Computed values

## GeO5SnSr (P-1), gap: G0W0
derived from HSE06, and from the Bethe-Salpeter equation (on r²SCAN's bands, from G0W0's gap), with any spin-orbit correction results
lowest bright exciton energy (incl. any SOC shift): 5.20 eV

## AlBa2NdO5 (P21)
derived from HSE06, and from the Bethe-Salpeter equation (on r²SCAN's bands, from G0W0's gap), with any spin-orbit correction results
lowest bright exciton energy (incl. any SOC shift): 5.44 eV